- Ru3OsSi4 in Im-3m, No. 229, start: r²SCAN: G0W0@r²SCAN quasiparticle weight Z at the Fermi level by G0W0 from r2SCAN 0.75, narrowing of the bands at the Fermi level by G0W0 from r2SCAN -8 %, occupied bandwidth by G0W0 from r2SCAN 14.01 eV
- NaLiTe in Pnma: r²SCAN+rVV10 density 3.62 g/cm³, energy above competing phases -25 meV/atom, cohesive energy 2.92 eV/atom
- NF3 (nitrogen(III) fluoride) in Pa-3, No. 205: rev-vdW-DF2 volume 15.6 Å³/atom
- Ti4O5 in I4/m, No. 87: r²SCAN+U with independent particles and r²SCAN+U's gap electronic permittivity by independent particles 12.19, absorption coefficient at 589 nm 36.85 per μm, limiting solar efficiency of a film 30 nm thick 9.7 %
- PtNbO2 in P-6m2, No. 187: r2SCAN magnetic moment 0.00 μB/atom
- Ta9W in P4/m, No. 83: r2SCAN phonon-limited resistivity at 300 K along the best direction in r2SCAN 15.11 μΩ cm, ratio of the highest to the lowest resistivity by direction in r2SCAN 1.42, phonon-limited resistivity at 77 K by Ziman's formula in r2SCAN 3.45 μΩ cm, rise of the phonon-limited resistivity with temperature at 300 K in r2SCAN 0.351 % per K, Drude lifetime of the electrons at 300 K in r2SCAN 5.3 fs, plasma energy in r2SCAN 7.00 eV
- Ni5Al6O14 in C2/m, No. 12, temperature: 300: Boltzmann equation in the hybrid HSE06 (remark: without scattering by spins) mean lattice thermal conductivity in HSE06 at 300 K 13.7 W/(m K), lattice thermal conductivity in its worst direction at 300 K by the Boltzmann equation in HSE06 8.97 W/(m K), ratio of the best direction's lattice thermal conductivity to the worst's at 300 K by the Boltzmann equation in HSE06 2.18
- LiBaIrF6 in F-43m, No. 216: r2SCAN density 5.80 g/cm³, energy above competing phases 58 meV/atom, cohesive energy 4.59 eV/atom
- Ga5Sb4P in I-4, No. 82, temperature: 900, bands: hse06, carriers: electrons, doping: 19: strained cells' stresses (r²SCAN) longitudinal modulus, as AMSET was given it 110 GPa
- LaPtO in Cmcm, No. 63, gap: HSE06: Meep, on r²SCAN mask's difference in best focus between two pitches 6.0 nm, contrast of the mask's dense lines 98.6 %
- Mo3As2Te2 in R3m: r2SCAN logarithmic mean energy of the phonons that couple in r2SCAN 16.0 meV, London penetration depth without defects in r2SCAN 92 nm, coherence length without defects in r2SCAN 817 nm, product of λ and the phonons' mean square energy in r2SCAN 174 meV²
- L10 PdZn(112) slab: r2SCAN work function 4.48 eV
- Ba4Sn3SbO12(310) slab in Im-3m, No. 229: PBEsol surface energy 1.02 J/m2
- Ca3MgB8O16 in Pc, No. 7: GW (G0W0@r²SCAN) theoretical band gap 8.94 eV
- Tc4Os4CN in P-6m2: r2SCAN volume 12.3 Å³/atom
- In4SeS4 in I4/m, No. 87: anisotropic Eliashberg theory in r²SCAN superconducting temperature by anisotropic Eliashberg theory in r2SCAN 1.0 K